| Compound | Symmetry | System | Functional | Remark | Result | experiment |
|---|---|---|---|---|---|---|
| rhombohedral Cu4NiPt2 | No. 160 | - | SevenNet-0 (machine-learned potential) | - | formation enthalpy 0.04 eV/atom | - |
| Mo2Re2S7Se | P3m1 | at 0.5 GPa | HSE06+D3(BJ) | - | calculated E_gap 0.00 eV | - |
| hexagonal diplatinum silicide | No. 194 | - | SCAN | doubtful: it includes the strain energy of another functional's geometry | formation enthalpy -0.52 eV/atom | Pt2Si (I4/mmm): formation enthalpy = -213.4 kJ/mol |
| YPdAs2 | P4/nmm | - | DFT (PBEsol) | - | ρ 7.576 g/cm^3; average distance from each atom to its closest neighbor 2.728 angstrom; lattice constant a 3.999 angstrom; lattice constant c 9.461 angstrom; Y-site bond length averaged over the 12 nearest neighbours 3.055 angstrom | - |
| tetragonal Cu2O2Sr | No. 141 | +1% biaxial strain in the (110) plane | rigid-ion Morse (force field) | doubtful: it relaxed to a cell whose proportions differ from the given one's by over 8% | volume 13.8 Å3/atom | - |
| tetragonal NbRh2Zn | No. 139 | - | PET-OMat-S (machine-learned potential) | without LO-TO splitting | top zone-centre optical mode 209 cm^-1 | - |
| cubic AgGeRh2 | No. 225 | - | SevenNet-0 (machine-learned potential) | without LO-TO splitting | top zone-centre optical mode 180 cm^-1 | - |
| CaAu5Si2 | Immm | +1% uniaxial strain along [010] | HSE06 hybrid DFT | - | volume 19.1 Å3/atom | - |
| monoclinic ordered Hf0.8Zr0.2S2 | No. 12 | +3% shear strain between [010] and [001] | GW (G0W0@PBEsol) | - | calculated Eg^dir 1.829 eV | - |
| orthorhombic O5Os4 | No. 63 | - | PET-OMat-S (machine-learned potential) | - | volume 12.7 Å3/atom | - |
| TaIrGe | P-43m | - | r2SCAN+SOC | - | volume 18.7 Å3/atom | - |
| trigonal AgScSe2 | No. 156 | - | DFT (PBEsol) | - | total (electronic + ionic) dielectric constant 20.4 | - |
| HfAuCuIn | F-43m | - | DFT (PBEsol) | - | volume 17.3 Å3/atom | - |
| Ho2CN2O2 | P-3m1 | - | SCAN0 | - | net magnetic moment μ 1.14 Bohr magnetons per atom | - |
| cubic Cu4MgTa | No. 216 | +0.75% biaxial strain in the (001) plane | DFT (PBEsol) | - | electronic DOS in a window of about ±0.2 eV centered on the Fermi energy 0.707 states/eV per atom; elastic strain energy 0.926 meV/atom; mean in-plane stress σ∥ (positive = tensile) 1.563 GPa | - |
| cubic LiPbRhZr | No. 216 | - | r2SCAN meta-GGA | - | Poisson's ratio (Hill) 0.301; aggregate compressional wave velocity VP 4.531 km s⁻¹; vt (polycrystal) 2.418 km s⁻¹; elastic-constant Debye temperature TD 310.6 K | - |